First-principles data

1. HF(a) → F(a) + H(a) on the Mo(110) surface predosed with carbon to a coverage of 11.6 atoms/nm², 1.12 nm² surface supercell: r²SCAN+rVV10//rev-vdW-DF2 (remark: the same calculation in rev-vdW-DF2 missed its lab check on clean surfaces' barriers; the layer has a lower arrangement that the search missed; the surface itself rearranges; counts from the reactant's rearranged layer; the search may have missed a lower arrangement of the layer; may include a further rebuilding of the surface) energy of the transition state less that on the clean surface, both relative to the gas 0.11 eV